compound	symmetry	system	functional	remark	result
zinc-blende SiGe	#216	tin substituting for germanium next to a silicon vacancy (Sn_Ge–V_Si), atomically ordered alloy, global-minimum geometry for each charge state q	HSE	the spin is unsure; not checked against measurements	transition level above valence band (0/-1) 0.47 eV; pressure coefficient of the transition level's height above the valence band (0/-1) -11 meV/GPa; pressure coefficient of the transition level's depth below the conduction band (0/-1) -7 meV/GPa
van der Waals bilayer of monolayer GaSe-type AlSe on polar monolayer α-In2Se3-type Ga2Se3	-	1×1/1×1 commensurate cells, polar layer strained to fit, polarization directed away from AlSe (GaSe type), which sits on the polar layer's sixfold face	optB86b-vdW	not checked against measurements; sensitive to the choice of valence shells	interlayer binding energy 19.94 meV/Å²; interlayer spacing between the facing atomic planes 3.180 Å
clean InN(0001)-2×2 with In adatoms	-	neutral Ca atom on In's site, 1.30 nm² cell	rev-vdW-DF2//r2SCAN+rVV10	r2SCAN+rVV10 missed its lab check; includes a rearrangement of the surface; its electronic state is in doubt; the polar slab has an unscreened field; the reference's carrier lies at the surface, so it depends on that one's depth	segregation energy from the fifth atomic layer to an adatom's place (negative if favourable) 1.16 eV; segregation energy from the fifth atomic layer to the top atomic layer (a site that bears an adatom) (negative if favourable) -0.70 eV; segregation energy from the fifth atomic layer to the top atomic layer (a threefold site) (negative if favourable) -0.79 eV; segregation energy from the fifth atomic layer to the third atomic layer (negative if favourable) -0.08 eV
pristine GaAs (110) facet	-	I atom (bonded to Ga of the surface) of reacted SiH2I2 (split into H2ISi (on As) and I (on Ga)), coverage = 0.74/nm2	r2SCAN ΔSCF on r2SCAN+rVV10 geometries	not checked against measurements; other products may be lower	core-level I 3d5/2 binding-energy shift (relative to I bonded to Si in gaseous SiH2I2) -2.73 eV; initial-state part of the I 3d5/2 shift (relative to I bonded to Si in gaseous SiH2I2) -0.77 eV; final-state (screening) part of the I 3d5/2 shift (relative to I bonded to Si in gaseous SiH2I2) -1.96 eV